crystal, space group, system, theory, "transverse strain (along [010], at 1% tensile strain) [%]", "transverse strain (along [010], at 2.5% tensile strain) [%]", "transverse strain (along [010], at 5% tensile strain) [%]", "transverse strain (along [010], at 7.5% tensile strain) [%]", "transverse strain (along [010], at 10% tensile strain) [%]", "transverse strain (along [010], at 12.5% tensile strain) [%]"
wolfram, Im-3m, "periodically ordered alloy containing 1 Ga_W per 16 W lattice sites, neutral W15Ga cell of symmetry Pm-3m, in tension along [100], other stresses relaxed", DFT-r2SCAN, -0.3, -0.7, -1.4, -2.2, -3.0, -3.9